Computed values

- gaseous CoFCl(tmeda)⁺, quintet, cation of: chlorofluoro(tetramethylethylenediamine)cobalt: ωB97X-D3(BJ) Hirshfeld charge on Co 0.50 e, Hirshfeld charge on F -0.23 e, Hirshfeld charge on Cl -0.11 e, Hirshfeld charge on the tetramethylethylenediamine ligand 0.84 e, Hirshfeld spin density on Co 3.02, Hirshfeld spin density on F 0.29